First-principles data

| Crystal | Case | Theory | Remark | Result |
|---|---|---|---|---|
| gas-phase reaction Ca(dmap)2 + H2O → Ca(OH)(dmap) + Hdmap | dmap: 1-dimethylamino-2-propoxo | transition-state theory on CCSD(T)//PBE0-D3(BJ) | not checked against measurements; the saddle lies below the separated products; the reactants first form a complex; the barrier from the reactants' complex may be much higher | log10 of the reaction frequency per molecule (s⁻¹) in 100 Pa of co-reactant at 200 °C 2.9 |
| gas-phase reaction Sc(OtBu)3 + NH3 → Sc(NH2)(OtBu)2 + tBuOH | - | transition-state theory on r2SCAN-D4//PBE0-D3(BJ) | not checked against measurements; the saddle lies below the separated products; the reactants first form a complex; the barrier from the reactants' complex may be much higher | log10 of the reaction frequency per molecule (s⁻¹) in 100 Pa of co-reactant at 200 °C -0.8; log10 of the reaction frequency per molecule (s⁻¹) in 100 Pa of co-reactant at 300 °C 0.7; log10 of the reaction frequency per molecule (s⁻¹) in 100 Pa of co-reactant at 400 °C 1.8 |
| gas-phase reaction IrH(PF3)4 + NH3 → Ir(NH2)(PF3)4 + H2 | - | transition-state theory on PBE0-D3(BJ) | not checked against measurements; a lower saddle may have been missed; the barrier from the reactants' complex may be much higher | log10 of the reaction frequency per molecule (s⁻¹) in 100 Pa of co-reactant at 300 °C -26.1 |